DFT results

Ag substituting for Al at the Σ5 (210)[001] symmetric tilt grain boundary in L12 Al3Sc (substituting for Al 2.9 Å from the boundary plane, one solute atom per 1.12 nm²) was studied in r²SCAN (remark: not checked against measurements), where its segregation energy E$_{seg}$ (zero: solute substituting in bulk Al$_{3}$Sc, negative: bound) equals -0.19 eV.